First-principles data

1. Zn3WN4 [P-43m]: DFT (LDA) cell volume per atom 11.6 Å3/atom
2. Li2(NH3)CN2 [P1]: r2SCAN+rVV10 total magnetic moment per atom 0.00 μ_B/atom
3. CuIn3P2S2 [P-4m2]: DFT (r2SCAN) calculated band gap Eg 0.26 eV
4. Cu2SbS4 [P-3m1]: PBEsol with the coupling to phonons γ 9.38 mJ/(mol K²)
5. MgBe2Cl6 [C222]: r2SCAN+rVV10 cell volume per atom 22.0 Å3/atom
6. Zn2PCl [Pna21]: DFT (r2SCAN) heat of formation -0.68 eV atom⁻¹
7. Rb2Pd3PtO6 [R-3m]: hybrid DFT (HSE06) calculated lowest direct bandgap 2.96 eV
8. Li6MoN4 [P42/nmc]: DFT (r2SCAN) effective hole mass mh* along the direction of largest mass 8.41 mₑ, separation ΔE between the top valence band and the next lower band at the hole band edge 0.54 eV, minimum energy separation to the next conduction band for states near the CBM 0.05 eV, smallest separation ΔE_min to the next band for near-edge hole states 0.23 eV, energy separation between the CBM and the opposite-spin conduction band edge 0.00 eV, abs(Ev↑ − Ev↓) 0.00 eV
9. GaAl2 [I4/mmm]: DFT (r2SCAN) mean interband contribution to Im ε between 800 and 2500 nm 64.0, average C_abs/V of a small sphere in water (λ = 700–1350 nm) 0.9 μm² per μm³, average C_abs/V of a small sphere in water (λ = 400–700 nm) 2.1 μm² per μm³
10. CsLa(SO4)2 [P21/c]: DFT (r2SCAN) heat of formation -2.30 eV atom⁻¹
11. spinel CuTi2S4: DFT (r2SCAN) total magnetic moment per atom 0.11 μ_B/atom
12. AlGeSbO6 [P312]: hybrid DFT (HSE06) heat of formation -1.95 eV atom⁻¹
13. KGeCl3 [P21/m]: r2SCAN+rVV10 cell volume per atom 27.6 Å3/atom
14. SrCuSi [P63/mmc]: DFT (r2SCAN) total magnetic moment per atom 0.00 μ_B/atom
15. WReTe2 [Pm]: a sum over the Fermi surface (r2SCAN on LDA's structure, without spin-orbit coupling) current spin polarization P (majority minus minority) 0.0 %
16. KP2N3F2 [Pnc2], gap: HSE06, wavelength: 589, thickness: 500: an independent-particle absorption spectrum (r2SCAN, shifted to HSE06's gap) calculated blueshift of the optical absorption onset from the electronic band gap 0.06 eV, real refractive index (589 nm) 1.71, birefringence Δn at 589 nm 0.156
17. Sr4C13P2 [P-3]: r2SCAN+rVV10 heat of formation -0.42 eV atom⁻¹
18. MgCN2 [R3m]: DFT (r2SCAN) density ρ 2.02 g/cm^3, energy relative to the most stable decomposition products 169 meV/atom, cohesive energy 5.31 eV atom⁻¹
19. Li2PbGeS4 [I-42m]: r2SCAN+rVV10 me* 0.45 mₑ
20. Li7B2 [P-6m2]: phonons alone in PBEsol, at 300 K electron MFP at 300 K 9.1 nm
21. ordered MnRh2Sn0.5Ge0.5 [R-3m]: DFT (r2SCAN) largest site-resolved magnetic moment 3.91 μB, μ0M 1.01 T, spin polarization ratio at the Fermi energy (absolute value) 70 %, ferromagnetic stabilization energy relative to the lowest competing magnetic order 32 meV per magnetic atom
22. RaSrSb [I4/mmm]: DFT (PBEsol) density ρ 5.90 g/cm^3, density of states at the Fermi energy 0.38 per eV per atom
23. Ca3Zn2As2H4 [I4/mmm]: G0W0 with spin-orbit coupling calculated band gap Eg 1.71 eV
24. Cd2O(OH)2 [P-3m1]: DFT (r2SCAN) density ρ 5.85 g/cm^3, energy relative to the most stable decomposition products 28 meV/atom, cohesive energy 3.35 eV atom⁻¹
25. La4PoO4Se [P4/mmm], temperature: 300: Boltzmann equation in PET-MAD, on a structure that the potential relaxed and DFT didn't coherence (tunnelling) conductivity normalised to total κL at 300 K (BTE, MLIP force constants) 2 %, four-phonon scattering fraction for heat-carrying phonons at 300 K (BTE, MLIP) 12 %, mean free path above which phonons carry half of the heat at 300 K (Boltzmann transport, machine-learned potential) 26.4 nm
26. TiIrGe [Pnma]: DFT (r2SCAN) current spin polarization P (majority minus minority) 0.0 %, minimum plasma energy ħω_p over all directions 2.26 eV, intraband plasma frequency maximised over crystal directions 3.12 eV, ρλ product 17.1 10⁻¹⁶ Ω m², resistivity times electron mean free path along the axis where the product is smallest 12.8 10⁻¹⁶ Ω m², product of bulk resistivity and mean free path along the least favourable axis 22.6 10⁻¹⁶ Ω m²
27. La2O2(SO4) [C2/c]: DFT (r2SCAN) electronic dielectric constant 3.60
28. AcBiO2Se [I4mm]: DFT (r2SCAN) density ρ 8.77 g/cm^3, energy relative to the most stable decomposition products 17 meV/atom, cohesive energy 5.00 eV atom⁻¹
29. Hf2NiIr4Pt [P4/mmm]: DFT (r2SCAN) cell volume per atom 15.0 Å3/atom
30. Li2ZnB2 [R-3m]: DFT (PBEsol) Allen–Dynes logarithmic average frequency 11.1 meV, λL (clean limit) 49 nm, intrinsic coherence length ξ0 47 nm, relative width of the superconducting gap distribution on the Fermi surface 96 %, λ⟨ω²⟩ 1810 meV²
31. Ba4Pb3O10 [Cmce]: DFT (r2SCAN) (remark: without LO-TO splitting) highest optical phonon frequency at Γ 625 cm-1
32. BaPtBi [P213]: r2SCAN+rVV10 total magnetic moment per atom 0.00 μ_B/atom